Calculated properties

formula & symmetry & case & theory & remark & result \\
\hline
SnO$_{2}$ & P4$_{2}$/nmc & - & LDA & - & lowest optical phonon at the zone centre (negative if imaginary) -54.61 cm⁻¹ \\
Sr2HfTiO6 & P4/mmm & +1.5% uniaxial strain along [110] & PET-MAD-S 1.6 (machine-learned potential) & - & energy relative to the unstrained cell 2.651 meV/atom; uniaxial stress, positive in tension 4.305 GPa \\
Ga5AlN5As & Cm & - & SevenNet-l3i5 (machine-learned potential) & - & elastic Debye temperature 468.3 K \\
Al$_{3}$InN$_{4}$ & Pm-3m & - & PET-OMat-S (machine-learned potential) & - & volume 9.8 Å³/atom \\
RuCo$_{3}$Si$_{4}$ & R3 & +1% biaxial strain in the (0001) plane & LDA & - & density of states within about 0.2 eV of the Fermi level 0.719 states/eV per atom; spin polarisation near the Fermi level -11.89 %; largest spin moment on one atom 0.097 μB \\
ZnHg3S4 & Cm & - & Stillinger-Weber (force field) & - & shear modulus (Hill average) 22.28 GPa; Young's modulus (Hill average) 60.31 GPa \\
MgSiN$_{2}$ & P-6m2 & - & SevenNet-l3i5 (machine-learned potential) & doubtful: it includes the strain energy of another functional's geometry & formation energy 0.33 eV/atom \\
ScInGaN3 & P3m1 & -1.6% biaxial strain in the (10-10) plane & PET-OMAD-S (machine-learned potential) & - & volume 10.8 Å³/atom \\
Mg2PbSbBr3 & P4/mmm & - & LDA & - & density 5.173 g/cm³; mean distance to the nearest neighbour 2.881 Å; lattice constant a 5.762 Å; lattice constant c 5.968 Å; mean distance from the Sb site to its 6 nearest neighbours 2.915 Å \\
KBiTi$_{2}$O$_{6}$ & Fm-3m & at 6 GPa & PBE & - & electron effective mass 0.29 m_e \\
HfTaO$_{4}$ & P2$_{1}$/c & - & r2SCAN & doubtful & density of states within about 0.4 eV of the Fermi level 0.466 states/eV per atom \\
Nb$_{5}$Al$_{2}$C$_{3}$ & R-3m & - & SevenNet-l3i5 (machine-learned potential) & - & formation energy -0.56 eV/atom \\